Calculated properties

Compound; Symmetry; Case; Method; Remark; Electronic DOS in a window of about ±0.4 eV centered on the Fermi energy [states/eV per atom]
V-W-Cr compound VW3Cr4; P4/mmm; Fe(V) center, substitution level 1/4; r2SCAN; doubtful: the cells may be in different spin or electronic states, so their differences needn't come from the stated change; 0.417
B2 CuPd; Pm-3m; -; r2SCAN-L; -; 1.144